{"formula": "(100)-oriented CaScTaIr₂ surface", "sg": "I-4m2, tetragonal", "case": "8.7 Å film", "xc": "HSE12s", "DOS near EF (about ±0.2 eV) [states/eV per atom]": 0.709}
{"formula": "(11-20)-oriented ScZrSnC surface", "sg": "P-6m2, hexagonal", "case": "6.7 Å film", "xc": "HSE03", "DOS near EF (about ±0.2 eV) [states/eV per atom]": 0.493}